Computed values

Task: estimate the r²SCAN result for hexagonal Cu$_{4}$PdSr (P-6m2).
Answer: volume 16.2 Å³ per atom

Task: estimate the GGA-PBEsol result for SrNi2Cu3 (P6/mmm).
Answer: resistivity times mean free path, ρλ (along c) 14.54 10⁻¹⁶ Ω m², Poisson's ratio (Hill average) 0.303, longitudinal speed of sound in a polycrystal 4.901 km/s, transverse speed of sound in a polycrystal 2.605 km/s and elastic Debye temperature 355.1 K